Calculated properties

Calculations on Br2ClTb [C2/m] with r2SCAN+rVV10 yield a hole density of states mass of 2.5 m_e, an effective density of valence states at 300 K of 9.8e+19 per cm³ and a distance to the next valence band of 0.15 eV. With r2SCAN+rVV10, we obtain for Br4HgZr2 [C2/m] a hole density of states mass of 1.6 m_e, an effective density of valence states at 300 K of 5.2e+19 per cm³ and a distance to the next valence band of 0.30 eV. With r2SCAN+rVV10, we obtain for PdS4Sb2 [P2_1/c] a hole density of states mass of 0.67 m_e, an effective density of valence states at 300 K of 1.4e+19 per cm³ and a distance to the next valence band of 0.68 eV. Calculations on C5H4Br13Cu5N [P-1] with r2SCAN+rVV10 yield a hole density of states mass of 4.5 m_e, an effective density of valence states at 300 K of 2.4e+20 per cm³, a distance to the next valence band of its spin of 0.02 eV and a distance to the valence top of the other spin of 0.30 eV. Calculations on VS2Cl2 [C2/m] with r2SCAN+rVV10 yield a hole density of states mass of 12 m_e, an effective density of valence states at 300 K of 1.1e+21 per cm³ and a distance to the next valence band of its spin of 0.00 eV. With r2SCAN+rVV10, we obtain for MnS4Zr [P2/m] a hole density of states mass of 1.8 m_e, an effective density of valence states at 300 K of 5.9e+19 per cm³ and a distance to the next valence band of its spin of 0.04 eV. Calculations on BF9Ge3 [P2_1/c] with r2SCAN+rVV10 yield a hole density of states mass of 7.3 m_e, an effective density of valence states at 300 K of 4.9e+20 per cm³ and a distance to the next valence band of 0.00 eV. With r2SCAN+rVV10, we obtain for BrH2O2Tm [P2_1/m] a hole density of states mass of 2.8 m_e, an effective density of valence states at 300 K of 1.2e+20 per cm³ and a distance to the next valence band of 0.00 eV. Calculations on C14H14N2Na2O5 [Pc] with r2SCAN+rVV10 yield a hole density of states mass of 5.0 m_e, an effective density of valence states at 300 K of 2.8e+20 per cm³ and a distance to the next valence band of 0.07 eV. Calculations on B12H12Sc [C2/c] with r²SCAN yield a hole density of states mass of 11 m_e and an effective density of valence states at 300 K of 9e+20 per cm³. With r2SCAN+rVV10, we obtain for CaS4Sn3 [Pm] a hole density of states mass of 0.36 m_e, an effective density of valence states at 300 K of 5.4e+18 per cm³ and a distance to the next valence band of 0.31 eV. With r2SCAN+rVV10, we obtain for GaH2P3O10·2H2O [P2/c] a hole density of states mass of 7.6 m_e, an effective density of valence states at 300 K of 5.3e+20 per cm³ and a distance to the next valence band of 0.00 eV. Calculations on La(H2PO2)3·H2O [P-1] with r2SCAN+rVV10 yield a hole density of states mass of 16 m_e, an effective density of valence states at 300 K of 1.6e+21 per cm³ and a distance to the next valence band of 0.08 eV. With r2SCAN+U+rVV10, we obtain for BrClFeO2Pb2 [Cm] a hole density of states mass of 15 m_e, an effective density of valence states at 300 K of 1.5e+21 per cm³ and a distance to the next valence band of its spin of 0.27 eV. Calculations on C4H2O4Pb [P21/c] with r2SCAN+rVV10 yield a hole density of states mass of 5.2 m_e, an effective density of valence states at 300 K of 3e+20 per cm³ and a distance to the next valence band of 0.00 eV. Calculations on HfGeS4 [Cmc21] with r2SCAN+rVV10 yield a hole density of states mass of 0.68 m_e, an effective density of valence states at 300 K of 1.4e+19 per cm³ and a distance to the next valence band of 0.81 eV.